Simulation summary

r²SCAN gives V$_5$S$_4$ [I4/m] a modulus of rigidity of 87 GPa and a Young modulus of 215 GPa.

r²SCAN gives PrFe$_2$Si$_2$ [I4/mmm] a modulus of rigidity of 69 GPa and a Young modulus of 172 GPa.

PBE gives Li$_2$(N$_3$)Cl [P2$_1$/m] a modulus of rigidity of 5 GPa and a Young modulus of 12 GPa.

r²SCAN predicts that EuRh3C [Pm-3m] has a modulus of rigidity of 67 GPa and a Young modulus of 180 GPa.